Simulation summary

* (1̄11)-oriented monoclinic ZrO₂ after surface hydroxylation (4.5 × 10¹⁴ OH/cm² in bridging sites), C atom (in C4H10O3P; bonded to 2 H, C and P) of reacted BuPO3H2 (split into C4H10O3P (on Zr) and H (on O)), coverage 0.75 per nm²: PBEsol ΔSCF on r2SCAN+rVV10 geometries (remark: its lab check passed, but had no case like this; other products may be lower) C 1s core-electron binding energy (CEBE) from the adsorbate-free substrate's vacuum level on a scale anchored to one measured line 289.88 eV
* a-AlOF, reaction Al* + 3 F* + Ga(NMe2)3(g) → Al vacancy + AlF2(NMe2)(g) + GaF(NMe2)2(g) at a top Al atom (originally bonded to 4 F and 2 O), in a rebuilt form of the surface, 1.39 nm² cell: rev-vdW-DF2//r2SCAN+rVV10 (remark: r2SCAN+rVV10 missed its lab check on which materials etch; one site of one small amorphous model) overall reaction energy per atom removed 4.82 eV
* noncentrosymmetric orthorhombic Pca2₁ polymorph of Hf₀.₅Zr₀.₅O₂, stress-free, one quasi-random Hf16Zr16O64 cell, uniform polarization reversal with the polar and spacer layers swapping roles: GGA-PBEsol (remark: the same calculation in r2SCAN+rVV10 missed its lab check; another path to the same state is lower; real films switch at far lower fields) intrinsic Ec from the steepest slope of the path (forward) 16.8 MV/cm, intrinsic Ec from the steepest slope of the path (backward) 16.9 MV/cm
* electron-attachment-induced fragmentation of vapor-phase H₃PO₃ into PO(OH)₂⁻ and neutral H, parent molecule: phosphonic acid: B2GP-PLYP-D3(BJ)//ωB97X-D3(BJ) (remark: not checked against measurements) minimum energy thermochemically required for the reaction at 0 K 1.54 eV
* the gas-phase reaction Si(OMe)3(OSiMe3) → Si(OMe)3 + OSiMe3: a collision-limit estimate on ωB97M-V//PBE0-D3(BJ) (remark: not checked against measurements) common logarithm of an upper bound on the high-pressure-limit rate constant in s⁻¹ at 200 °C -46.7, common logarithm of an upper bound on the high-pressure-limit rate constant in s⁻¹ at 300 °C -35.0, common logarithm of an upper bound on the high-pressure-limit rate constant in s⁻¹ at 400 °C -26.8
* OH-terminated α-cristobalite SiO₂(101) bearing 4.9 single Si–OH groups per square nanometer, Cl atom (in ClH2OSi; bonded to Si) of the adsorbed product of the step O-SiHCl2* + H2O → O-SiHCl(OH)* + HCl (earlier: SiHCl3 binds at O-H and loses Cl as HCl), coverage 0.61 per nm²: PBEsol ΔSCF on r2SCAN+rVV10 geometries (remark: its lab check passed, but had no case like this; the product may have lower forms) Cl 2p3/2 core-electron binding energy (CEBE) from the adsorbate-free substrate's vacuum level on a scale anchored to one measured line 205.75 eV
* amorphous gallium zinc oxide with an atomic Ga:Zn ratio of 1:2, O atom (bonded to 1 Ga and 3 Zn at 1.93 to 2.15 Å), defect-free, quenched sample 2: r2SCAN with semicore states (remark: such values missed their lab check; a learned potential made the glass) C_Q(¹⁷O) 1.48 MHz
* cubic NiSi₂ (space group Fm3̄m), unsupported 1.26-nm-thick nanosheet with (100) faces, made, 9 atomic layers, both faces Si-terminated, 300 K, current along [011]: RPBE on rescaled r2SCAN geometries (remark: not checked against measurements) ballistic conductance per unit width G/W 12.7 G₀/nm, Sharvin conductance per unit area 0.769 ×10¹⁵ S/m², ballistic conductance per area normalized to the bulk value 1.29, fraction of bulk conductivity at the same constant scattering time 1.33
* tetragonal Al₃Ti (space group I4/mmm), Ta incorporated on the Ti sublattice, rich limits set by the pure elements or spontaneous vacancies, ignoring other compounds: r2SCAN meta-GGA (remark: not checked against measurements) solution energy of Ta under Ti-rich conditions, relative to bulk Ta 0.18 eV, solution energy of Ta under Al-rich conditions, relative to bulk Ta -1.55 eV
* hydroxylated monoclinic HfO₂ (1̄11) facet with 2.3 terminal OH and 2.3 μ-OH groups per nm², surface Hf atom (bonded to 6 O, and to O of the adsorbate; 1.8 Å below the adsorbate-free surface's top heavy atom) beside the adsorbed product of the step O-MoF5* + H2O → O-MoF4(OH)* + HF (earlier: MoF6 binds at O-H and loses F as HF), coverage 0.76 per nm²: r2SCAN ΔSCF on r2SCAN+rVV10 geometries (remark: its lab check passed, but had no case like this; the product may have lower forms; less sure for a transition metal in a compound) Hf 4f7/2 CLS relative to the substrate component 0.16 eV, initial-state contribution to the Hf 4f7/2 core-level shift relative to the substrate peak 0.06 eV, final-state term of ΔEB(Hf 4f7/2) relative to the substrate peak 0.10 eV
* vacancy of oxygen at the 180-degree domain wall on (010) in polar orthorhombic (Pca21) Hf₀.₅Zr₀.₅O₂, with the tetragonal pattern kept and the polar layers in register, cations ordered in planes that alternate along c, at +1% biaxial strain across the polar axis, charge +2, defect at (0.25, 0.75, 0.25) of the non-polar parent's cell, 3-fold O site, one defect per 53 Å² of wall: PBEsol on r2SCAN+rVV10 geometries (remark: not checked against measurements; the periodic cell distorts the wall's potential step; uncorrected for its images' field, which can attract the wall) abs(ΔE) between the two domains 0.007 eV
* isolated neutral Sc–Sc diatomic system, lowest electronic state found, relative to the separate atoms: scalar-relativistic ωB97M-V (remark: not checked against measurements) interatomic potential at 1.8 Å 1.932 eV, interatomic potential at 2 Å 0.733 eV, interatomic potential at 2.2 Å 0.527 eV
* clean Cu(100), ordered monolayer of the phosphonic acid C12H11O3P (R-PO(OH)2 → RPO3H* + ½ H2, R = biphenyl-4-yl): rev-vdW-DF2 (remark: not checked against measurements; a small difference, which magnifies errors; at one density or more, a proton has passed between the heads, so the equation gives their average form) incremental reaction energy per added molecule (4.51 → 5.26 nm⁻², negative if exothermic) 0.0 eV
* (0001)-oriented α-Al₂O₃ with a hydroxylated surface (15.3 bridging OH sites/nm²), band of the bend of OH bonded to two Al (mixed with the bend of CH bonded to two C and Hf; the 2nd highest in wavenumber of 4 such; 2 modes per cell) at the reacting site after the step O-H* + Hf(MeCp)2Me(OMe) → O-Hf(MeCp)2(OMe)* + CH4, 1.4 nm² cell: GGA-PBEsol (remark: not checked against measurements; the product may have lower forms; rough, from few k-points) IR intensity per cell summed over both in-plane directions 350 km/mol
* silicon-rich hydrogenated amorphous silicon nitride (SiN:H) with 13% H (modelled as Si52N56H16), one H2O molecule, at one cell's lowest site, centred 2.32 Å from the nearest atom of the undisturbed glass, closest contact H to N 1.83 Å: r2SCAN+rVV10 (remark: not checked against measurements; the glass is a bond-switching model; for the intact gas, which may also react with the glass) insertion energy (from the gas phase, negative when bound) -0.62 eV, ΔZPE of dissolution 0.12 eV
* Si vacancy on Si-terminated W5Si3-type W5Si3(101), top atoms shifted to the lowest form found in the cut's own cell: GGA-PBEsol (remark: the same calculation in r2SCAN missed its lab check on pure metals' adatoms; a lower path may exist; a lower form of the defect may exist) migration barrier perpendicular to [1̄1̄1] 2.54 eV, diffusion activation energy Q = E_f + Em across [1̄1̄1], stoichiometric crystal at 300 °C 3.13 eV
* cubic CoSi₂ (space group Fm3̄m): r2SCAN meta-GGA (remark: not checked against measurements) bulk Sharvin conductance per unit area in the [100] direction at room temperature 0.793 ×10¹⁵ S/m²
* intermediate in the aqueous cleavage of the Si-O bond of Si(OH)2F-OSiH3 (a cluster model of SiO2) by HO2⁻ (keeping its O-O bond), 3 further explicit waters, etchant at 1 mol/L, associative path; at this point: adduct: ωB97M-V/SMD//B3LYP-D4 Si-O Wiberg bond order (bond to the leaving group) 0.65, partial charge on the central Si from IAO population analysis 1.90 e, IAO charge q(O) of the leaving atom -1.03 e
* rhombohedral GaInZnO₄ (space group R3m), N incorporated on the O sublattice, ordered model, (3 Ga + 1 Zn)-coordinated O site, charge -1: r2SCAN meta-GGA on-site spring constant k_min of nitrogen in the most compliant direction 6.9 eV/Å², on-site force constant of N along the intermediate principal axis 27.1 eV/Å², largest eigenvalue of the on-site force-constant matrix of N 27.1 eV/Å²
* non-crystalline Si₃N₄ with 4.3 surface NH₂ and 4.3 surface NH per square nanometer, dicarbonyl(cyclopentadienyl)cobalt adsorbed, 1.16 nm² cell, gas at 10 Pa: transition-state theory on rev-vdW-DF2//r2SCAN+rVV10 (remark: not checked against measurements; one patch of a glass that a learned potential made; the slab has a lower form) log10 θeq of the intact molecule at 250 °C, neglecting reactions -7.7
* homogeneous gas-phase silylation step WBr₅ + Si₂H₆ → W(SiH₃)Br₄ + SiH₃Br: PW6B95-D3(BJ)//ωB97X-D3(BJ) (remark: not checked against measurements; strong spin-orbit coupling is left out) enthalpy of the doublet transition state relative to the separated reactants at 298 K 86.2 kJ mol⁻¹
* amorphous indium zinc oxide with an atomic In:Zn ratio of 1:1, O atom (bonded to 4 Zn; 2.62 Å from the defect) at interstitial H (charge -1; as H on metal; nearest metals Zn at 1.7 Å, In at 1.9 Å, Zn at 2.5 Å, Zn at 3.2 Å and In at 3.3 Å): LAK on r2SCAN geometries (remark: such values missed their lab check; a learned potential made the glass; usually not the lowest form at this charge) C_Q(¹⁷O) 1.81 MHz
* gas-phase dissociative ionization e⁻ + ZnEtPh → ZnPh⁺ + C2H5 + 2 e⁻: B2GP-PLYP-D3(BJ)//ωB97X-D3(BJ) (remark: not checked against measurements) minimum energy thermochemically required for the reaction at 0 K 9.87 eV
* orthorhombic TiSi₂ (space group Fddd), Znᵢ migration, axes a < b < c: optB86b-vdW on r2SCAN geometries (remark: not checked against measurements) diffusion barrier along [110] 0.48 eV, migration energy for three-dimensional diffusion 0.83 eV, highest saddle-point energy along the Zn diffusion path relative to bulk Zn 3.21 eV